DFT results

1. Rh(111) with adsorbed CH2CNC: rev-vdW-DF2 shortest bond from adsorbate C to surface Rh 1.95 Å, shortest bond from adsorbate N to surface Rh 2.23 Å, longest C-N bond length within the adsorbate 1.39 Å, C-C bond length within the adsorbate 1.45 Å, C-H bond length within the adsorbate 1.10 Å